Simulation summary

Compound & Method & Remark & Energy of reaction with all species adsorbed separately [eV] \\
\hline
CHCHCCH* → CHCHC* + CH* on the Ni/Si-terminated NiSi(010) surface (b < a < c) & RPBE//rev-vdW-DF2 & not checked against measurements & 0.07 \\